Calculated properties

When the neutral helium interstitial in HfLaGe3 (P63/mmc) (30 atoms per supercell, pure elements as reference) is calculated with DFT-LDA (remark: doubtful: it includes the strain energy of another functional's geometry), the formation energy E_f is 1.87 eV. When a neutral iron vacancy (11-fold site) in ordered Fe5Ga0.5Al2.5 (C2) (32 atoms per supercell, pure elements as reference) is calculated with r2SCAN meta-GGA (remark: doubtful: the cells may differ in a second way, such as a distortion that only some of them made, so their differences needn't come from the stated change), the formation energy E_f is 0.09 eV. We ran HSE06 hybrid DFT on neutral antisite gallium on the antimony sublattice in Ga3Ti7Hf3Sb3 (P-62m) (32 atoms per supercell, pure elements as reference) (remark: doubtful: it includes the strain energy of another functional's geometry) and found that its formation energy E_f is 0.34 eV. We ran r2SCAN meta-GGA on the neutral boron interstitial in Pt3Nb (I4/mmm) (Pt-rich limit, 36-atom supercell) and found that its formation energy E_f is 1.24 eV. When a neutral Na vacancy in CsNaPtAs2 (C2/c) (30-atom cell, from the pure elements) is calculated with r2SCAN meta-GGA, the formation energy E_f is 1.43 eV. We ran HSE06 hybrid DFT on a neutral N vacancy (site 3 of 6) in ZrTi4NbN6 (P3m1) (48-atom cell, from the pure elements) (remark: doubtful: it includes the strain energy of another functional's geometry) and found that its formation energy E_f is 2.64 eV. When a neutral nickel vacancy (next to 8 Ni and 4 Sn) in SnInNi6 (P4/mmm) (32 atoms per supercell, pure elements as reference) is calculated with GGA-PBEsol, the formation energy E_f is 1.07 eV. When a neutral aluminum vacancy in Al2Cs2P2O9 (P-1) (45 atoms per supercell, pure elements as reference) is calculated with r2SCAN meta-GGA, the formation energy E_f is 13.26 eV. When neutral antisite arsenic on the antimony sublattice (next to 1 Al and 3 Ga) in Al2Ga5As3Sb4 (Imm2) (28 atoms per supercell, pure elements as reference) is calculated with r2SCAN+D4+SOC (remark: doubtful: it includes the strain energy of another functional's geometry), the formation energy E_f is -0.44 eV. We ran DFT-LDA on a neutral iodine vacancy (site 2 of 2) in NbCl2I2 (Immm) (40 atoms per supercell, pure elements as reference) (remark: doubtful: it includes the strain energy of another functional's geometry) and found that its formation energy E_f is 2.29 eV. When a neutral bromine vacancy (next to 3 V) in a sheet of CdV2Br6 (27 atoms per supercell, pure elements as reference) is calculated with MACE-MPA-0 (machine-learned potential) (remark: not the ground state), the formation energy E_f is 3.40 eV. When the neutral hydrogen interstitial in Pb4CaS5 (I4/m) (40 atoms per supercell, pure elements as reference) is calculated with r2SCAN meta-GGA (remark: doubtful), the formation energy E_f is 1.56 eV. When a neutral zinc vacancy (next to 4 Rh, 3 Si and 4 Zn) in ordered Mg0.5Zn1.5RhSi (P3m1) (32 atoms per supercell, pure elements as reference) is calculated with GGA-PBEsol, the formation energy E_f is 1.52 eV. When a neutral chromium vacancy in Mn3Cr4CeO12 (Im-3) (40 atoms per supercell, pure elements as reference) is calculated with MS0 (remark: not the ground state; doubtful: it includes the strain energy of another functional's geometry), the formation energy E_f is 5.12 eV. We ran PET-OMat-S (machine-learned potential) on a neutral scandium vacancy in CuIrSc2 (Fm-3m) (32 atoms per supercell, pure elements as reference) and found that its formation energy E_f is 2.93 eV. When neutral antisite rhenium on the sulfur sublattice (site 4 of 4) in ReVW2S8 (Imm2) (24 atoms per supercell, pure elements as reference) is calculated with GGA-PBEsol (remark: doubtful: it includes the strain energy of another functional's geometry), the formation energy E_f is 6.47 eV. We ran optB86b-vdW on a neutral cadmium vacancy in Zn2CdSe2Te (P3m1) (24 atoms per supercell, pure elements as reference) (remark: doubtful: it includes the strain energy of another functional's geometry) and found that its formation energy E_f is 2.45 eV. When a neutral indium vacancy in InSc (P4/mmm) (Sc-rich limit, 32-atom supercell) is calculated with r2SCAN+rVV10, the formation energy E_f is 1.21 eV. We ran r2SCAN+rVV10 on neutral interstitial sulfur in ordered PbS0.25Se0.75 (Pmm2) (32 atoms per supercell, pure elements as reference) and found that its formation energy E_f is 1.24 eV. When the neutral carbon interstitial in Cu5PtCo2 (Cmmm) (32 atoms per supercell, pure elements as reference) is calculated with GGA-PBEsol, the formation energy E_f is 0.88 eV. When a neutral scandium vacancy (site 3 of 3) in Cu4Sc3Y (P4/mmm) (32 atoms per supercell, pure elements as reference) is calculated with r2SCAN+SOC, the formation energy E_f is 2.80 eV. We ran SevenNet-l3i5 (machine-learned potential) on a neutral scandium vacancy in CuPdSc2 (P4/mmm) (32 atoms per supercell, pure elements as reference) and found that its formation energy E_f is 1.96 eV. When the neutral oxygen interstitial in SnNiLuLi (F-43m) (32 atoms per supercell, pure elements as reference) is calculated with GGA-PBEsol, the formation energy E_f is -2.09 eV. When the neutral argon interstitial in ordered Ba0.75Ca0.25Te (P2/c) (32 atoms per supercell, pure elements as reference) is calculated with HSE06 hybrid DFT (remark: doubtful: it includes the strain energy of another functional's geometry), the formation energy E_f is 2.15 eV.